## Ba4ZnBi4 (space group #137)
r2SCAN+rVV10 results
electron occupation of the 6p subshell per bismuth atom: 4.6
centre of gravity of the occupied Bi 6p states with respect to the Fermi energy: -0.94 eV

## Ca2HfMoO6 (space group #14)
r2SCAN+U results
average Bader volume per Ca atom: 11.6 Å3
average Bader volume per Hf atom: 9.8 Å3
average Bader volume per Mo atom: 10.5 Å3
average Bader volume per O atom: 13.4 Å3